First-principles data

Au1 S8 Zr4 in F$\bar{4}$3m by DFT (r2SCAN) (remark: metallic, and in good metals electrons carry most of the heat) → bulk over shear modulus 2.66, longitudinal sound speed 4.65 km/s, transverse sound speed 2.33 km/s, mean sound speed 2.61 km/s, Debye temperature 274 K, minimum lattice thermal conductivity 0.64 W/(m K)
Au4 Nb1 Zn3 in P4/mmm by DFT (r2SCAN) (remark: metallic, and in good metals electrons carry most of the heat) → bulk over shear modulus 4.12, longitudinal sound speed 3.75 km/s, transverse sound speed 1.61 km/s, mean sound speed 1.82 km/s, Debye temperature 214 K, minimum lattice thermal conductivity 0.61 W/(m K)
Tm2V2O7 in Fd-3m by r²SCAN+U → bulk over shear modulus 2.10, longitudinal sound speed 6.91 km/s, transverse sound speed 3.73 km/s, mean sound speed 4.16 km/s, Debye temperature 556 K, minimum lattice thermal conductivity 1.6 W/(m K)
Mn2 Ta1 Ti1 in P4/mmm by DFT (r2SCAN) (remark: metallic, and in good metals electrons carry most of the heat) → bulk over shear modulus 2.41, longitudinal sound speed 5.51 km/s, transverse sound speed 2.85 km/s, mean sound speed 3.19 km/s, Debye temperature 398 K, minimum lattice thermal conductivity 1.1 W/(m K)
Ga2 Mg1 Rh2 in P4/mbm by DFT (r2SCAN) (remark: metallic, and in good metals electrons carry most of the heat) → bulk over shear modulus 2.69, longitudinal sound speed 5.33 km/s, transverse sound speed 2.66 km/s, mean sound speed 2.98 km/s, Debye temperature 360 K, minimum lattice thermal conductivity 0.97 W/(m K)
C$_{12}$H$_{11}$N$_{5}$O in P2$_{1}$ by r²SCAN+rVV10 → bulk over shear modulus 2.36, longitudinal sound speed 4.00 km/s, transverse sound speed 2.08 km/s, mean sound speed 2.33 km/s, Debye temperature 327 K, minimum lattice thermal conductivity 1.0 W/(m K)
Pd2 Si4 Zr3 in C2/m by DFT (r2SCAN) (remark: metallic, and in good metals electrons carry most of the heat) → bulk over shear modulus 2.38, longitudinal sound speed 6.12 km/s, transverse sound speed 3.18 km/s, mean sound speed 3.55 km/s, Debye temperature 415 K, minimum lattice thermal conductivity 1.1 W/(m K)
C3 Ga2 Ta5 in R$\bar{3}$m by DFT (r2SCAN) (remark: metallic, and in good metals electrons carry most of the heat) → bulk over shear modulus 1.62, longitudinal sound speed 5.63 km/s, transverse sound speed 3.28 km/s, mean sound speed 3.63 km/s, Debye temperature 454 K, minimum lattice thermal conductivity 1.2 W/(m K)
Ni1 Pt3 in P$\bar{6}$m2 by DFT (r2SCAN) (remark: metallic, and in good metals electrons carry most of the heat) → bulk over shear modulus 4.49, longitudinal sound speed 4.11 km/s, transverse sound speed 1.71 km/s, mean sound speed 1.93 km/s, Debye temperature 236 K, minimum lattice thermal conductivity 0.71 W/(m K)
Au1 Mg2 Pt9 in P4/mmm by DFT (r2SCAN) (remark: metallic, and in good metals electrons carry most of the heat) → bulk over shear modulus 3.08, longitudinal sound speed 4.15 km/s, transverse sound speed 1.98 km/s, mean sound speed 2.22 km/s, Debye temperature 266 K, minimum lattice thermal conductivity 0.73 W/(m K)
B4 Ce1 Re1 in Pbam by DFT (r2SCAN) (remark: metallic, and in good metals electrons carry most of the heat) → bulk over shear modulus 1.19, longitudinal sound speed 7.31 km/s, transverse sound speed 4.60 km/s, mean sound speed 5.07 km/s, Debye temperature 685 K, minimum lattice thermal conductivity 1.9 W/(m K)
Mo3 S4 Se4 W1 in P$\bar{6}$m2 by r²SCAN+rVV10 → bulk over shear modulus 1.42, longitudinal sound speed 4.01 km/s, transverse sound speed 2.42 km/s, mean sound speed 2.67 km/s, Debye temperature 296 K, minimum lattice thermal conductivity 0.68 W/(m K)
Cu1 In3 Mg4 in P4/mmm by DFT (r2SCAN) (remark: metallic, and in good metals electrons carry most of the heat) → bulk over shear modulus 3.00, longitudinal sound speed 3.86 km/s, transverse sound speed 1.85 km/s, mean sound speed 2.08 km/s, Debye temperature 226 K, minimum lattice thermal conductivity 0.56 W/(m K)
Bi2 Mo1 O6 in Pbca by DFT (r2SCAN) → bulk over shear modulus 0.84, longitudinal sound speed 3.91 km/s, transverse sound speed 2.65 km/s, mean sound speed 2.90 km/s, Debye temperature 363 K, minimum lattice thermal conductivity 0.91 W/(m K)
In1 Ir2 Ti2 in P4/mbm by DFT (r2SCAN) (remark: metallic, and in good metals electrons carry most of the heat) → bulk over shear modulus 2.90, longitudinal sound speed 4.77 km/s, transverse sound speed 2.32 km/s, mean sound speed 2.60 km/s, Debye temperature 304 K, minimum lattice thermal conductivity 0.81 W/(m K)
Mg3 Ni2 Pd1 in P4/mmm by DFT (r2SCAN) (remark: metallic, and in good metals electrons carry most of the heat) → bulk over shear modulus 2.09, longitudinal sound speed 5.32 km/s, transverse sound speed 2.88 km/s, mean sound speed 3.21 km/s, Debye temperature 393 K, minimum lattice thermal conductivity 1.0 W/(m K)
Al1 O4 W1 in Cmmm by r²SCAN+U → bulk over shear modulus 1.92, longitudinal sound speed 7.47 km/s, transverse sound speed 4.14 km/s, mean sound speed 4.61 km/s, Debye temperature 636 K, minimum lattice thermal conductivity 1.9 W/(m K)
Y2MoO3(SeO3)3 in P-1 by DFT (r2SCAN) → bulk over shear modulus 1.96, longitudinal sound speed 5.30 km/s, transverse sound speed 2.92 km/s, mean sound speed 3.25 km/s, Debye temperature 410 K, minimum lattice thermal conductivity 1.1 W/(m K)
F3 Ir2 O2 in C2/c by DFT (r2SCAN) (remark: metallic, and in good metals electrons carry most of the heat) → bulk over shear modulus 2.64, longitudinal sound speed 4.67 km/s, transverse sound speed 2.34 km/s, mean sound speed 2.63 km/s, Debye temperature 348 K, minimum lattice thermal conductivity 1.0 W/(m K)
Zr3Ni2AuZn3 in P-62m by DFT (r2SCAN) (remark: metallic, and in good metals electrons carry most of the heat) → bulk over shear modulus 2.39, longitudinal sound speed 5.00 km/s, transverse sound speed 2.59 km/s, mean sound speed 2.90 km/s, Debye temperature 340 K, minimum lattice thermal conductivity 0.88 W/(m K)
Br1 Mo1 O4 Tm1 in P$\bar{1}$ by DFT (r2SCAN) → bulk over shear modulus 2.15, longitudinal sound speed 4.18 km/s, transverse sound speed 2.24 km/s, mean sound speed 2.50 km/s, Debye temperature 288 K, minimum lattice thermal conductivity 0.72 W/(m K)
As6 Be2 Ca3 O20 Si2 Ti1 in P$\bar{3}$c1 by DFT (r2SCAN) → bulk over shear modulus 1.68, longitudinal sound speed 5.69 km/s, transverse sound speed 3.28 km/s, mean sound speed 3.64 km/s, Debye temperature 455 K, minimum lattice thermal conductivity 1.2 W/(m K)
Al1 Hf1 Pd6 in P4/mmm by DFT (r2SCAN) (remark: metallic, and in good metals electrons carry most of the heat) → bulk over shear modulus 2.53, longitudinal sound speed 4.97 km/s, transverse sound speed 2.53 km/s, mean sound speed 2.83 km/s, Debye temperature 341 K, minimum lattice thermal conductivity 0.91 W/(m K)
WNi6Sb in Pmm2 by DFT (r2SCAN) (remark: metallic, and in good metals electrons carry most of the heat) → bulk over shear modulus 2.81, longitudinal sound speed 5.41 km/s, transverse sound speed 2.66 km/s, mean sound speed 2.99 km/s, Debye temperature 388 K, minimum lattice thermal conductivity 1.1 W/(m K)